Calculated properties

crystal & symmetry & method & remark & total magnetic moment per atom [μB per atom] \\
\hline
Ca2MgGaN3 & Cm & DFT (LDA) & - & 0.00 \\
NaHfReH6 & F-43m & DFT-r2SCAN & - & 0.00 \\
GaB2P3O12 & C2, no. 5 & DFT-r2SCAN & - & 0.00 \\
HfS2I2 & C2/m, no. 12 & r²SCAN+rVV10 & - & 0.00 \\
LaAuCdP2 & P3m1 & DFT-r2SCAN & - & 0.00 \\
SnBeO3 & R-3c, no. 167 & DFT-HSE06 & - & 0.00 \\
SnLi2Ge & I4/mmm, no. 139 & DFT-r2SCAN & - & 0.00 \\
BeCaAsF & P4/nmm, no. 129 & DFT-r2SCAN & - & 0.00 \\
AuAg3S2 & C2/m, no. 12 & r²SCAN+rVV10 & - & 0.00 \\
CaLi2NaF5 & Pmm2, no. 25 & DFT-r2SCAN & - & 0.00 \\
Ba4PtGa2 & R-3m & DFT-r2SCAN & - & 0.00 \\
RbAg3S2 & P-3m1 & DFT-r2SCAN & - & 0.00 \\
Rb2O & Pnma & r²SCAN+rVV10 & - & 0.00 \\
LaTeCl & P4/nmm, no. 129 & rev-vdW-DF2 & - & 0.00 \\
CdLiKSe2 & P3m1, no. 156 & r²SCAN+rVV10 & - & 0.00 \\
Ba2Ra2P2O & I4/mmm, no. 139 & r²SCAN+rVV10 & - & 0.00 \\
AlRhLi2 & F-43m, no. 216 & DFT-r2SCAN & - & 0.00 \\
Hf5Te4 & I4/m, no. 87 & DFT-r2SCAN & - & 0.00 \\
BiMgK & P4/nmm, no. 129 & DFT-HSE06 & - & 0.00 \\
LuOAt & P21/c & r²SCAN+D4 & - & 0.00 \\
Pt3Pa & P63/mmc, no. 194 & DFT-r2SCAN & - & 0.00 \\
AuCaCl3 & P2/m, no. 10 & r²SCAN+rVV10 & - & 0.00 \\
AgGaSeS & Pmm2 & DFT-HSE06 & - & 0.00 \\
BaAgSn & P63/mmc & r²SCAN+rVV10 & - & 0.00 \\
SrSiH6 & R-3m, no. 166 & r²SCAN+rVV10 & - & 0.00 \\
PdCdBi2O6 & R3, no. 146 & vdW-DF3-opt2 & - & 0.00 \\
ZrCaH4 & P4/mmm, no. 123 & DFT-r2SCAN & - & 0.00 \\
Be2CaGe2 & I4/mmm, no. 139 & r²SCAN+rVV10 & - & 0.00 \\
InHf2SbTe2 & P-4m2 & r²SCAN+rVV10 & - & 0.00 \\
PdNa & P63/mmc, no. 194 & DFT-r2SCAN & the magnetic order is undecided & 0.10 \\
KGaGe & P4/nmm & DFT-r2SCAN & - & 0.00 \\
MoZr3Sb2 & P-4m2, no. 115 & DFT-PBEsol & - & 0.00 \\